ScInGaN3 [P3m1] (+1.5% uniaxial strain along [0001]) was studied in HSE06, where its theoretical direct band gap equals 2.737 eV. Ag4Li4Se3S [Cm] was studied in M06, where its theoretical bandgap equals 2.50 eV. Within PBEsol, PdTiGe [P-62m] (+1% strain along [11-20], no Poisson relaxation) is found to have a theoretical bandgap of 0.00 eV. Within HSE06, CaAgI2Br [C2] is found to have a bulk modulus B_0 of 21 GPa. GaInN2 [P3m1] was studied in PET-OMAD-S (machine-learned potential) (remark: without LO-TO splitting), where its highest-frequency Γ mode without LO–TO splitting equals 640 cm-1. WSe3 [Im-3] was studied in PBEsol, where its mean atomic volume equals 21.7 Å³ per atom. Hg4CdMgTe6 [P3m1] was studied in GAM (remark: without LO-TO splitting), where its highest-frequency Γ mode without LO–TO splitting equals 226 cm-1. Within HSE06, RuNiGaSi [Pmmm] (remark: without LO-TO splitting) is found to have a highest-frequency Γ mode without LO–TO splitting of 336 cm-1. Within PBEsol, V2Sr2O7 [C2/m] is found to have a mean high-frequency relative permittivity of 3.533 and a mean long-wavelength refractive index of 1.880. Within r2SCAN, AlSc2Y3N6 [P4/mmm] is found to have a m_e* of 0.25 m₀. Within LDA, RuLaNaH6 [F-43m] is found to have a theoretical direct band gap of 2.316 eV. Mg6Se2TeS3 [P1] was studied in PBEsol, where its m_e* equals 0.21 m₀.